DFT results

| Compound | Space group | Method | Remark | Result |
|---|---|---|---|---|
| AlCrSbO6 | P-42_1m, #113 | r²SCAN | the magnetic order is undecided | largest site-resolved magnetic moment 1.81 Bohr magnetons; saturation magnetization 0.26 T; lowest energy among non-FM spin configurations, referenced to FM 0.0 meV per magnetic atom |
| RhAsSe | Pbca, #61 | r²SCAN | - | heat of formation -0.7 eV atom⁻¹ |
| lithium manganese vanadium oxide LiMnVO4 | Cmcm, #63 | DFT (HSE06) | - | HSE06 starting-point band gap for G0W0 3.55 eV |
| hafnium zirconium oxide HfZrO4 | P-1, #2 | r²SCAN+rVV10 | - | heat of formation -3.8 eV atom⁻¹ |
| iron boride FeB2 | Pnma, #62 | r²SCAN | - | heat of formation -0.1 eV atom⁻¹ |
| niobium vanadium oxide Nb4VO12 | P1, #1 | r²SCAN+U | - | heat of formation -2.9 eV atom⁻¹ |
| SnP2Se6 | R3 | HSE | - | theoretical E_gap 1.4 eV |
| niobium cobalt boride NbCoB2 | Pnma, #62 | r²SCAN | - | bulk modulus 277 GPa |
| Ga4SnSb2Se | I-42m, #121 | HSE | - | theoretical minimum vertical gap between the valence and conduction bands 0.67 eV |
| LiSCN | Pnma | r²SCAN+rVV10 | - | magnetic moment per atom 0.0 μB/atom |
| stannite-type CuZn2GaS4 | - | r²SCAN | - | bulk modulus 82 GPa |
| niobium iron phosphide Nb4FeP | P4/nbm, #125 | r²SCAN | - | shear elastic modulus 118 GPa; tensile modulus 295 GPa |